r2SCAN run on Tm-Ni-Ga compound TmNiGa [Pnma] finished: energy below which phonons contribute half of the electrical resistivity at 77 K = 9.4 meV
r2SCAN run on Pd5TlP [P4/mmm] finished: energy below which phonons contribute half of the electrical resistivity at 77 K = 10 meV
r2SCAN run on Sc3GeS2 [Immm] finished: energy below which phonons contribute half of the electrical resistivity at 77 K = 21 meV
r2SCAN run on HfMoP [P-62m] finished: energy below which phonons contribute half of the electrical resistivity at 77 K = 16 meV
PBEsol+SOC run on Ta2GaC MAX phase [P6_3/mmc] finished: energy below which phonons contribute half of the electrical resistivity at 77 K = 16 meV
r2SCAN run on Sc5GeS4 [I4/m] finished: energy below which phonons contribute half of the electrical resistivity at 77 K = 20 meV
r2SCAN run on ThCr2Si2-type SrCo2Si2 [I4/mmm] finished: energy below which phonons contribute half of the electrical resistivity at 77 K = 14 meV
r2SCAN run on τ-Zr2Ni21B6 finished: energy below which phonons contribute half of the electrical resistivity at 77 K = 19 meV
r2SCAN run on TbCoSi3 [I4mm] finished: energy below which phonons contribute half of the electrical resistivity at 77 K = 18 meV
r2SCAN run on Zr-Cu-Ag compound ZrCu4Ag [F-43m] finished: energy below which phonons contribute half of the electrical resistivity at 77 K = 15 meV
r2SCAN run on Cu3Au-type PtCu3 finished: energy below which phonons contribute half of the electrical resistivity at 77 K = 14 meV
r2SCAN run on eta-carbide Mo4Ni2C finished: energy below which phonons contribute half of the electrical resistivity at 77 K = 17 meV
r2SCAN run on Ba-Ir-Cu-Al compound BaIrCuAl5 [Imm2] finished: energy below which phonons contribute half of the electrical resistivity at 77 K = 13 meV
r2SCAN run on CaNiIn4 [Cmcm] finished: energy below which phonons contribute half of the electrical resistivity at 77 K = 9.6 meV
r2SCAN run on Ni2ZrSb (nickel zirconium antimonide) [P6_3/mmc] finished: energy below which phonons contribute half of the electrical resistivity at 77 K = 13 meV
r2SCAN run on Ta5Se2 (tantalum selenide) [I4/mmm] finished: energy below which phonons contribute half of the electrical resistivity at 77 K = 12 meV
r2SCAN run on body-centered cubic magnesium metal finished: energy below which phonons contribute half of the electrical resistivity at 77 K = 5.3 meV
PBEsol+SOC run on C40 tantalum disilicide finished: energy below which phonons contribute half of the electrical resistivity at 77 K = 16 meV
r2SCAN run on L21 TbPd2Sn finished: energy below which phonons contribute half of the electrical resistivity at 77 K = 3.0 meV
PBEsol+SOC run on Zr2CuSb3 (zirconium copper antimonide) [P-4m2] finished: energy below which phonons contribute half of the electrical resistivity at 77 K = 12 meV
r2SCAN run on B2 AuZn [Pm-3m] finished: energy below which phonons contribute half of the electrical resistivity at 77 K = 3.9 meV
r2SCAN run on ErNi2Ge2 (erbium nickel germanide) [I4/mmm] finished: energy below which phonons contribute half of the electrical resistivity at 77 K = 9.7 meV
r2SCAN run on Ba-Pd compound BaPd5 [P6/mmm] finished: energy below which phonons contribute half of the electrical resistivity at 77 K = 8.9 meV
r2SCAN run on CuGe (copper germanide) [P6_3/mmc] finished: energy below which phonons contribute half of the electrical resistivity at 77 K = 7.9 meV
r2SCAN run on HoNi4B (holmium nickel boride) [P6/mmm] finished: energy below which phonons contribute half of the electrical resistivity at 77 K = 14 meV
r2SCAN run on TmCuAl [P-62m] finished: energy below which phonons contribute half of the electrical resistivity at 77 K = 11 meV
r2SCAN run on Y2Ga3Si (yttrium gallium silicide) [Pmm2] finished: energy below which phonons contribute half of the electrical resistivity at 77 K = 8.4 meV
r2SCAN run on Ta8Rh [I4/mmm] finished: energy below which phonons contribute half of the electrical resistivity at 77 K = 14 meV
r2SCAN run on Sc6As5S [C2/m] finished: energy below which phonons contribute half of the electrical resistivity at 77 K = 23 meV
PBEsol+SOC run on Heusler ScPd2Sn finished: energy below which phonons contribute half of the electrical resistivity at 77 K = 6.4 meV
PBEsol+SOC run on Ca2SnGe2 (calcium tin germanide) [P4/mbm] finished: energy below which phonons contribute half of the electrical resistivity at 77 K = 11 meV
r2SCAN run on Nd-Pd-Ga compound NdPdGa [Pnma] finished: energy below which phonons contribute half of the electrical resistivity at 77 K = 8.8 meV